Calculated properties

At the rev-vdW-DF2 level, Ru in place of one Ti atom 0.6 Å below the Si/Ti-terminated C54-TiSi2(131) surface (axes a < b < c) shows a distance from the ruthenium atom to its nearest titanium neighbor of 3.05 Å.